Computed values

## NbSi2 [P6_222], point defect V_Si^{0}, Si chemical potential set to that of the pure element
PBEsol on rescaled r²SCAN geometries results
remark: not checked against measurements
E_form: 2.78 eV

## HfB2 [P6/mmm], neutral Hf vacancy, removed Hf referred to the pure element
PBEsol on rescaled r²SCAN geometries results
remark: not checked against measurements
E_form: 5.10 eV